Simulation summary

C (Fd-3m), Rh on C's site, charge -1 by r2SCAN (remark: such values missed their lab check; the ground state's spin is unsure; one k-point can split like atoms by about 0.3 eV) → initial-state C 1s binding-energy shift from the perfect crystal (one atom 1.8 Å from the defect's centre, the lower in value of 2 sorts there) -2.98 eV, initial-state C 1s binding-energy shift from the perfect crystal (one atom 1.8 Å from the defect's centre, the higher in value of 2 sorts there) -2.54 eV, initial-state C 1s binding-energy shift from the perfect crystal (mean over 2 atoms 1.9 Å from the defect's centre) -1.64 eV, initial-state C 1s binding-energy shift from the perfect crystal (mean over 2 atoms 2.4 Å from the defect's centre, the lower in value of 2 sorts there) -0.82 eV, initial-state C 1s binding-energy shift from the perfect crystal (mean over 2 atoms 2.4 Å from the defect's centre, the higher in value of 2 sorts there) -0.75 eV, initial-state C 1s binding-energy shift from the perfect crystal (one atom 2.6 Å from the defect's centre, the lower in value of 2 sorts there) -1.14 eV
amorphous In-Ga-Zn oxide (In:Ga:Zn = 2:1:2), O atom (bonded to 1 Ga and 3 Zn; 2.92 Å from the defect) at an O vacancy (charge +2; the missing O was bonded to 3 In and 1 Zn; nearest metals Zn at 2.0 Å, In at 2.2 Å, In at 2.6 Å, Zn at 2.8 Å and In at 3.2 Å) by r2SCAN (remark: such values missed their lab check; a learned potential made the glass) → quadrupole coupling C_Q of ¹⁷O 2.20 MHz, field-gradient asymmetry η 0.52
antipolar Pbca phase of HfO$_{2}$ with La substituted on 6.25% of the cation sites and 1.56% of the O sites vacant for charge compensation, epitaxially strained to the (111) plane of the polar phase at -3% biaxial strain, in its own lowest-energy orientation, single Hf$_{30}$La$_{2}$O$_{63}$ SQS by r2SCAN+rVV10 (remark: not checked against measurements) → shortest edge of the pseudocubic cell 4.962 Å, middle edge of the pseudocubic cell 5.031 Å, longest edge of the pseudocubic cell 5.198 Å
bare RuAl(110), ordered monolayer of the thiol C12H10S (R-SH → RS* + ½ H2, R = biphenyl-4-yl) by r2SCAN+rVV10 on rev-vdW-DF2 geometries (remark: not checked against measurements; r2SCAN+rVV10's magnetism here may be an artefact; a small difference, which magnifies errors; at one density or more, a ring has leant over, and binds through its carbons) → reaction energy per added molecule (on going from 3.19 to 3.99 per nm², negative if favourable) -2.4 eV
rhombohedral YOF, $\mathrm{K_{Y}}$ by DD-RSH-CAM (remark: this charge state isn't settled) → distance from the K atom to its nearest neighbour, F (charge +1) 2.34 Å, displacement of the K atom from the lattice site (charge +1) 0.53 Å, distance from the K atom to its nearest neighbour, F (charge -1) 2.45 Å, displacement of the K atom from the lattice site (charge -1) 0.21 Å, distance from the K atom to its nearest neighbour, F (charge -2) 2.50 Å, displacement of the K atom from the lattice site (charge -2) 0.16 Å
amorphous Hf2Si2O5N2, reaction Si-N + HCl → Si-Cl + H-N of one molecule with one Si-N bond, at one 1.72 Å bond picked as typical, with the attacked Si bonded to 2 O and 2 N, and the leaving N to 3 Si at angles of 109° and 128° to the bond by transition-state theory on r2SCAN+rVV10 (remark: not checked against measurements; a learned potential made the glass; other bonds change too; the search is unsure in glasses with a metal; includes the molecule's move from another atom, where it may react more easily; the attacked bond doesn't fully break; no tunnelling or back reaction) → log10 of the rate constant in s⁻¹ (once the molecule is beside the bond, 400 °C) 11.7, log10 of the rate constant in s⁻¹ (once the molecule is beside the bond, 900 °C) 12.2
adsorbate-free Pt (111) facet, surface Pt atom (bonded to 9 Pt, and to Cl of the adsorbate; 0.1 Å above the adsorbate-free surface's top heavy atom) beside intact adsorbed MoO2Cl2, at a coverage of 0.94/nm² by r2SCAN on r2SCAN+rVV10 geometries (remark: partly dissociated, with a bond stretched by over 18%) → Bader charge of Pt (ground state) 0.11 e, Bader charge of Pt (with the core hole, counting its charge) 0.13 e
non-crystalline Ga-Zn oxide of metal composition Ga:Zn = 5:1, Ga atom (bonded to 4 O; 2.52 Å from the defect) at interstitial H (charge -1; as a hydroxyl; nearest metals Ga at 2.4 Å, Ga at 2.5 Å, Ga at 2.5 Å, Ga at 2.6 Å and Zn at 2.6 Å) by r2SCAN (remark: not checked against measurements; a learned potential made the glass; metals trap two of the electrons; includes a lasting rearrangement of the glass; without the cell's charged background, about 0.2 eV higher per unit of positive charge; with the core hole its sign may differ) → initial-state Ga 1s binding-energy shift (relative to its element's mean in the defect-free film) -0.09 eV, initial-state Ga 1s binding-energy shift (relative to the same atom without the defect) 0.21 eV